Simulation summary

tetragonal B2AsP (P-4m2, no. 115) / r2SCAN meta-GGA (remark: signs depend on the cell's orientation) / second-harmonic generation coefficient d31: -9.55 pm/V
Ag4SiS4 (C2) / r2SCAN meta-GGA (remark: signs depend on the cell's orientation) / second-harmonic generation coefficient d16: -54.6 pm/V / second-harmonic generation coefficient d23: 48.3 pm/V / second-harmonic generation coefficient d22: -12.4 pm/V / second-harmonic generation coefficient d14: 12.3 pm/V
MgInGaO4 (R3m) / r2SCAN meta-GGA (remark: signs depend on the cell's orientation) / second-harmonic generation coefficient d31: -1.18 pm/V / second-harmonic generation coefficient d33: 1.06 pm/V / second-harmonic generation coefficient d22: -0.28 pm/V
tetragonal Ca4As2S (I-42d, no. 122) / r2SCAN meta-GGA (remark: signs depend on the cell's orientation) / second-harmonic generation coefficient d14: 3.92 pm/V
triclinic Ga2ZnTe2S2 (P1, no. 1) / r2SCAN meta-GGA (remark: signs depend on the cell's orientation) / second-harmonic generation coefficient d11: -6.30 pm/V / second-harmonic generation coefficient d16: 3.59 pm/V / second-harmonic generation coefficient d31: -1.55 pm/V / second-harmonic generation coefficient d13: -0.44 pm/V
orthorhombic PbRb2O3 (Cmc2_1, no. 36) / r2SCAN meta-GGA (remark: signs depend on the cell's orientation) / second-harmonic generation coefficient d32: -4.77 pm/V / second-harmonic generation coefficient d33: 3.04 pm/V / second-harmonic generation coefficient d31: 2.65 pm/V
orthorhombic BeCdSe2 (Pmc2_1, no. 26) / r2SCAN meta-GGA (remark: signs depend on the cell's orientation) / second-harmonic generation coefficient d33: 20.3 pm/V / second-harmonic generation coefficient d32: -10.9 pm/V / second-harmonic generation coefficient d31: -3.30 pm/V
CdAlAsSe (R3m) / r2SCAN meta-GGA (remark: signs depend on the cell's orientation) / second-harmonic generation coefficient d33: 41.0 pm/V / second-harmonic generation coefficient d22: -23.4 pm/V / second-harmonic generation coefficient d31: -18.7 pm/V
orthorhombic MgBa2As2 (Cmc2_1, no. 36) / r2SCAN meta-GGA (remark: signs depend on the cell's orientation) / second-harmonic generation coefficient d33: 19.3 pm/V / second-harmonic generation coefficient d31: -11.8 pm/V / second-harmonic generation coefficient d32: -7.43 pm/V
YAl2N3 (Cmc21) / r2SCAN meta-GGA (remark: signs depend on the cell's orientation) / second-harmonic generation coefficient d33: -3.50 pm/V / second-harmonic generation coefficient d31: 2.92 pm/V / second-harmonic generation coefficient d32: 2.43 pm/V
triclinic GaPOS3 (P1, no. 1) / r2SCAN meta-GGA (remark: signs depend on the cell's orientation) / second-harmonic generation coefficient d14: 11.9 pm/V / second-harmonic generation coefficient d22: 10.9 pm/V / second-harmonic generation coefficient d23: 6.54 pm/V / second-harmonic generation coefficient d32: -6.38 pm/V / second-harmonic generation coefficient d12: -4.80 pm/V / second-harmonic generation coefficient d31: 4.74 pm/V
SrTaAsO6 (P312) / r2SCAN meta-GGA (remark: signs depend on the cell's orientation) / second-harmonic generation coefficient d22: 1.89 pm/V
trigonal CoLaSeO6 (P312, no. 149) / r2SCAN meta-GGA (remark: signs depend on the cell's orientation) / second-harmonic generation coefficient d22: 3.40 pm/V
triclinic RhSi3P2 (P1, no. 1) / r2SCAN meta-GGA (remark: signs depend on the cell's orientation) / second-harmonic generation coefficient d32: 15.0 pm/V / second-harmonic generation coefficient d12: -6.81 pm/V / second-harmonic generation coefficient d31: 4.43 pm/V / second-harmonic generation coefficient d14: -3.65 pm/V
hexagonal GaYO3 (P6_3cm, no. 185) / r2SCAN meta-GGA (remark: signs depend on the cell's orientation) / second-harmonic generation coefficient d33: 0.76 pm/V / second-harmonic generation coefficient d31: -0.46 pm/V
trigonal Zn2Ba2O2TeSe (P3m1, no. 156) / r2SCAN meta-GGA (remark: signs depend on the cell's orientation) / second-harmonic generation coefficient d33: 5.59 pm/V / second-harmonic generation coefficient d22: 1.41 pm/V / second-harmonic generation coefficient d31: -0.41 pm/V